{"compound": "CdHgSSe", "space_group": "Pmm2", "system": "P substituting for S, 1 in 8", "method": "r²SCAN+D3(BJ)-ATM", "remark": "doubtful", "total spin moment per cell [μ_B]": 0.250, "largest local spin magnetic moment μ_spin [μ_B]": 0.035}